DFT results

MgCdZn₂O₄ (space group P3m1), 3 + 3 superlattice by DFT-PBEsol -> average volume per atom 12.9 Å³ per atom